First-principles data

Crystal & Symmetry & Method & Mean atomic volume [A^3/atom] \\
\hline
trigonal CoF₉V₂ & P-3m1 & DFT (r2SCAN) & 14.2 \\